DFT results

When RbCo₂As₂ [I4/mmm, tetragonal] is calculated with PET-OMat-S (machine-learned potential), the V/N is 21 Å³ per atom.